First-principles data

When the etch step (*N)(*O)2SiF + H2O(g) → (*O)2SiF(OH) + *NH (H2O breaking the Si-N back bond) on amorphous Si2N2O with 1.7 NH2, 3.4 OH and 3.4 NH per nm² (at the Si that starts bonded to F at 1.59, O at 1.62, O at 1.62 and N at 1.70 Å, whose 1.70 Å bond breaks, 1.18 nm² cell) is calculated with RPBE//r2SCAN+rVV10 (remark: r2SCAN+rVV10 missed its lab check on barriers; a lower path may exist; its edge-sharing tetrahedra may be unusually reactive; one patch of a glass that a learned potential made; one site of one small amorphous model; the path runs on past a lower adduct; the surface is metastable, as it has a lower form), the activation energy from the adsorbed state is 1.72 eV, the energy of the transition state with respect to the infinitely separated reactants is 1.28 eV and the reverse activation energy from an intermediate is 1.18 eV.
When the etch step *GaCl + Cl2(g) → *GaCl-Cl + Cl (on 1 P), where Cl is shared with Ga (Cl2 splitting its Cl-Cl bond; once the site has reacted with 1 Cl2) on clean GaP(110) surface (1.25 nm² cell) is calculated with HSE06-D3(BJ)//r2SCAN+rVV10 (remark: not checked against measurements; a barrierless path may exist; a higher saddle may lie on the way; a lower path may exist; the molecule first splits at other atoms; the saddle covers only a later part of the step), the energy barrier measured from the path's initial state is 1.07 eV and the energy of the transition state with respect to the infinitely separated reactants is -1.95 eV.
We ran rev-vdW-DF2//r2SCAN+rVV10 on the reaction AsH2* → AsH* + H* (decomposition of an adsorbed fragment; the group's H moves to a surface Ge atom that is two bonds from its site, and its As atom bonds to a surface Ge atom that is two bonds from its site) at the two atoms of one dimer (Ge-AsH2 and Ge-H) on otherwise clean Si(001)-(2×1) with a Ge top layer (2.36 nm² cell) (remark: r2SCAN+rVV10 missed its lab check on barriers; a bare dimer is flat rather than buckled in some state; a spin crossing wasn't calculated; a state with two lone dangling bonds may have a lower, spin-polarized form; its electronic state is in doubt) and found that its E_act is 0.98 eV and its Ea,rev is 0.67 eV.
We ran r2SCAN+rVV10 on the etch step Cl(g) → Cl (on the site's own Si), with the surface's Ge-Si parted (the first reaction of Cl• near the Si-Si back bond of (*Ge)(*Si)SiCl2; once the site has reacted with 1 Cl2; Ge in place of one of the site's Si neighbours) on Si(100)-(2×1), with one Cl on each dimer atom (1.18 nm² cell) (remark: this method missed its lab check on barriers; another bond may react more easily; includes the strain of a crowded layer; semilocal DFT tends to lower or remove radicals' barriers) and found that its activation energy from the adsorbed state is 0.08 eV and its Ea,rev is 2.30 eV.
When the reaction N-H* + BCl3 → N-BCl2* + HCl (first ligand exchange) on AlN(10-10), with one NH2 on each top Al and one H on each top N (0.93 nm² cell) is calculated with HSE06-D3(BJ)//r2SCAN+rVV10 (remark: r2SCAN+rVV10 missed its lab check on barriers), the activation energy from the adsorbed state is 0.30 eV, the barrier height measured from the separated reactants is -1.59 eV and the reverse activation barrier from an intermediate is 0.24 eV.
When the etch step (*O)SiF3 + H2O(g) → *OH + SiF3(OH)(g) (H2O breaking the last Si-O back bond; once the site has reacted with 2 HF) on (101) α-cristobalite SiO2 bearing 4.9 NH2 groups per nm² (1.63 nm² cell) is calculated with HSE06-D3(BJ)//r2SCAN+rVV10 (remark: r2SCAN+rVV10 missed its lab check on barriers; the surface is metastable, as it has a lower form), the activation energy from the adsorbed state is 1.28 eV, the energy of the transition state with respect to the infinitely separated reactants is 0.78 eV, the reverse barrier height measured from the adsorbed product state is 1.04 eV and the overall barrier height (greatest energy of any state above any preceding one, desorption steps included) is 1.28 eV.
We ran ωB97M-V//r2SCAN+rVV10 on the etch step (*Ge)2(*GeH)Ge(SH) + HF(g) + HF(g) → (*Ge)2(*GeH)GeF + HF(g) + H2S(g) (HF replacing SH, with a second HF as the proton's relay) on Ge(100)-(2×1):H,SH in which every dimer carries one SH and one H and every SH sits on the same side of the row (at a site where one Ge atom starts bonded to S at 2.26, Ge at 2.45, Ge at 2.46, Ge at 2.50 Å, 1.28 nm² cell) (remark: r2SCAN+rVV10 missed its lab check on barriers) and found that its activation energy from the adsorbed state is 1.12 eV and its overall barrier height with desorption, max(Ej − Ei) for state j after state i is 1.12 eV.
We ran HSE06-D3(BJ)//r2SCAN+rVV10 with a CCSD(T) cluster correction on the etch step (*N)2(*NH)SiF + HF(g) + MeOH(g) → (*N)2SiF2···*NH2 + CH3OH(g) (HF adding across the Si-N back bond (to *NH), with MeOH as the proton's relay) on β-phase Si3N4 (0001) surface functionalized with NH2 at 6.0 groups/nm² and NH at 6.0 groups/nm² (1.50 nm² cell) (remark: r2SCAN+rVV10 missed its lab check on barriers; a higher saddle may lie on the way) and found that its activation energy from the adsorbed state is 1.63 eV, its energy of the transition state with respect to the infinitely separated reactants is 0.21 eV, its reverse barrier height measured from the adsorbed product state is 0.55 eV and its overall barrier height (greatest energy of any state above any preceding one, desorption steps included) is 1.69 eV.
When the reaction O-H* + Ni(acac)2 → O-Ni(acac)* + Hacac (first ligand exchange) on (0001)-oriented α-Al2O3 with a hydroxylated surface, 15.3 bridge-bonded OH per nm² (1.37 nm² cell) is calculated with ωB97M-V//r2SCAN+rVV10 (remark: r2SCAN+rVV10 missed its lab check on barriers; a spin crossing wasn't calculated; a structure isn't fully relaxed), the activation energy from the adsorbed state is 0.75 eV and the overall kinetic barrier for reaction and desorption (largest cumulative climb between any state and a later one) is 1.67 eV.
We ran HSE06-D3(BJ)//r2SCAN+rVV10 on the reaction N2H4(g) → NH2* + NH2* (dissociative adsorption; NH2 goes to the N atom and NH2 to the In atom) at two top atoms that face each other across a trough (bare In and bare N) on clean InN(10-10) (1.61 nm² cell) (remark: r2SCAN+rVV10 missed its lab check on barriers; a barrierless path may exist) and found that its activation energy from the adsorbed state is 2.33 eV, its ETS − E(separated reactants) is 0.52 eV and its Ea,rev is 2.32 eV.
We ran RPBE//r2SCAN+rVV10 on the reaction H2O → OH* + H* (dissociative adsorption) on clean InP(110) (1.47 nm² cell) (remark: r2SCAN+rVV10 missed its lab check on barriers) and found that its activation energy from the adsorbed state is 1.39 eV, its ETS − E(separated reactants) is 0.90 eV and its reverse activation energy from an intermediate is 0.19 eV.
When the reaction Cl(g) + H* → HCl(g) (abstraction by a radical) at a surface Si atom on H-terminated 4H-SiC(11-20) (1.07 nm² cell) is calculated with HSE06-D3(BJ)//r2SCAN+rVV10 with a ωB97M-V cluster correction (remark: r2SCAN+rVV10 missed its lab check on barriers; a barrierless path may exist; a lower path may exist; other bonds change too), the activation barrier from the start of the path is 0.64 eV, the ETS − E(separated reactants) is -0.16 eV, the activation energy of the reverse reaction starting from the adsorbed products is 0.59 eV and the overall kinetic barrier for reaction and desorption (largest cumulative climb between any state and a later one) is 0.64 eV.
We ran ωB97M-V//r2SCAN+rVV10 on the reaction SiH4(g) → SiH3* + H* (dissociative adsorption) at two atoms of one trimer (bare As and bare As) on bare GaAs(111)B surface in its (2×2) phase (1.66 nm² cell) (remark: r2SCAN+rVV10 missed its lab check on barriers; a lower path may exist) and found that its activation energy from the adsorbed state is 2.36 eV, its ETS − E(separated reactants) is 2.05 eV and its overall energy barrier (largest rise from any state to a later one) is 2.36 eV.
We ran PBE0-D3(BJ) on r2SCAN+rVV10 geometries on the reaction Si-Si + HCl → Si-Cl + H-Si of one molecule with one Si-Si bond in amorphous Si:H at 10 at.% H concentration (cell composition H12Si108) (at one 2.41 Å bond picked as typical, with the attacked Si bonded to 4 Si, and the leaving Si to 4 Si at angles of 90°, 107° and 118° to the bond) (remark: barely checked against measurements; a learned potential made the glass; other bonds change too; probably about 0.2 eV too low, to judge by coupled cluster on molecules; the highest of 2 saddles) and found that its ETS − E(lowest state of the molecule beside the bond) is 0.31 eV.
When the ligand transfer F* + GeCl4 → Cl* + GeFCl3, which hands Cl to the added Al atom (originally bonded to 5 F) on α-AlF3 (01-12) surface with one additional AlF3 unit on it (1.92 nm² cell) is calculated with RPBE//r2SCAN+rVV10 (remark: r2SCAN+rVV10 missed its lab check on barriers; a higher saddle may lie on the way; a lower path may exist; the barrier may be largely the molecule's release from another site), the activation energy from the adsorbed state is 0.81 eV, the ETS − E_separated reactants is 1.16 eV and the Ea,rev (from the adsorbed products) is 0.43 eV.
We ran r2SCAN+rVV10 on the reaction SiH2Cl2(g) + H* → SiH2Cl* + HCl(g) (exchange with a surface group; the molecule's Cl atom bonds to the surface group's H atom, and the rest of the molecule stays on the surface) at a surface N atom on H-terminated GaN(000-1) (H on three top atoms in four, 1.05 nm² cell) (remark: not checked against measurements; the products lie above the transition state; the saddle covers only part of the step) and found that its activation energy from the adsorbed state is 0.09 eV, its ETS − E(separated reactants) is -1.57 eV and its overall kinetic barrier for reaction and desorption (largest cumulative climb between any state and a later one) is 1.95 eV.